Within rSCAN, MgPbSSe (#187) is found to have a theoretical maximum gap around the Fermi energy of 0.985 eV and a theoretical gap between the highest occupied and lowest unoccupied levels of 0.985 eV.

Within DD-PBE0, I substituting for Br (4-fold site) in CsLi2Br3 (P-4m2) (1 in 24) is found to have a theoretical maximum gap around the Fermi energy of 7.068 eV and a theoretical gap between the highest occupied and lowest unoccupied levels of 7.068 eV.

Within r2SCAN+D4, neutral antisite aluminum on the arsenic sublattice (AlAs) (site 6 of 8) in Al3As8Ga5 (#160) (cell size N_atoms = 48) is found to have a theoretical maximum gap around the Fermi energy of 0.478 eV and a theoretical gap between the highest occupied and lowest unoccupied levels of 0.000 eV.

Within HSE06 hybrid DFT, antimony on the sulfur site (SbS) in BaPdS2 (#63) (substituted fraction x = 1/16) is found to have a theoretical maximum gap around the Fermi energy of 1.127 eV, a theoretical gap between the highest occupied and lowest unoccupied levels of 1.127 eV, a net spin magnetisation per cell of 1 μB and a highest spin moment of any atom of 0.486 μB.

Within HSE06 hybrid DFT, a neutral Cd interstitial in Cd2STe (I-42d) (40-atom cell) (remark: doubtful) is found to have a theoretical maximum gap around the Fermi energy of 1.014 eV and a theoretical gap between the highest occupied and lowest unoccupied levels of 0.705 eV.

Within HSE06+D3(BJ), a neutral Br vacancy (2-fold site) in TeBr4 (C2/c) (30-atom cell) (remark: doubtful) is found to have a theoretical maximum gap around the Fermi energy of 1.340 eV.

Within DFT (PBEsol), a neutral aluminum-site vacancy (VAl) (site 3 of 3) in Al6P5Sb (#5) (cell size N_atoms = 36) is found to have a theoretical maximum gap around the Fermi energy of 0.725 eV and a theoretical gap between the highest occupied and lowest unoccupied levels of 0.000 eV.

The neutral hydrogen interstitial (H_{i}) in BaF6Pb (#166) (cell size N_atoms = 24) was studied in PBEsol+D3, where its theoretical maximum gap around the Fermi energy equals 3.062 eV and its theoretical gap between the highest occupied and lowest unoccupied levels equals 0.186 eV.

Within SCAN0, As2O8SrZr (#12) is found to have a theoretical maximum gap around the Fermi energy of 6.598 eV and a theoretical gap between the highest occupied and lowest unoccupied levels of 6.598 eV.

A neutral oxygen-site vacancy (v_{O}) (site 2 of 4) in O4TaV (#12) (cell size N_atoms = 36) was studied in HSE12s, where its theoretical maximum gap around the Fermi energy equals 1.021 eV, its theoretical gap between the highest occupied and lowest unoccupied levels equals 1.021 eV, its net spin magnetisation per cell equals 14 μB and its highest spin moment of any atom equals 2.188 μB.

Ag2STe (#7) was studied in revPBE0, where its theoretical maximum gap around the Fermi energy equals 1.745 eV and its theoretical gap between the highest occupied and lowest unoccupied levels equals 1.745 eV.

Sulfur on the tellurium site (STe) (site 2 of 4) in CdSe3Te4Zn6 (#8) (substituted fraction x = 1/12) was studied in HSE06 hybrid DFT, where its theoretical maximum gap around the Fermi energy equals 1.415 eV and its theoretical gap between the highest occupied and lowest unoccupied levels equals 1.415 eV.